Computed values

## second structural variant of the Σ5 (100) twist boundary in molybdenum
r2SCAN results
boundary energy: 2.576 J/m²
excess volume: 0.325 Å

## Σ17(410) grain boundary in Cu (structure 2)
r2SCAN results
boundary energy: 1.215 J/m²
excess volume: 0.297 Å